Calculated properties

formula; symmetry; system; functional; calculated electronic band gap [eV]
Ag3Zn4Al4(100) surface; P-1; 4.7 Å slab; HSEsol; 0.00